DFT results

r2SCAN run on molybdenum diphosphide (MoP2) (No. 12), +3% (001) biaxial strain, out-of-plane dimension fixed finished: lowest optical phonon at the zone centre (negative if imaginary) = 172.6 cm⁻¹